| Formula | Space group | Case | Theory | Remark | Volume [Å³/atom] |
|---|---|---|---|---|---|
| CdHBr | #1 | - | PET-OMat-S (machine-learned potential) | - | 30 |
| Ti$_5$Al$_2$ | #12 | P = 6 GPa | EAM (force field) | doubtful: it relaxed to a cell whose proportions differ from the given one's by over 8% | 16 |